First-principles data

Q: What does PET-OMat-S (machine-learned potential) give for MgPbGeSnSe₄ (Imma) (remark: doubtful: the cell and its end members may not have kept one structure)?
A: The ΔH_mix relative to MgPb₂SnSe₄ (Cmmm) and MgGe₂SnSe₄ (Cmmm) is 19.84 meV atom⁻¹.

Q: What does HSE06 give for Mg₂Pb₃GeSn₂Se₈ (C2/m) (remark: doubtful: it includes the strain energy of another functional's geometry)?
A: The ΔH_mix relative to MgPb₂SnSe₄ (Cmmm) and MgGe₂SnSe₄ (Cmmm) is 2.464 meV atom⁻¹.

Q: What does r2SCAN give for Mg2PbGe3Sn2Se8 (C2/m) (remark: doubtful: the cell and its end members may not have kept one structure)?
A: The ΔH_mix relative to MgPb₂SnSe₄ (Cmmm) and MgGe₂SnSe₄ (Cmmm) is 2.308 meV atom⁻¹.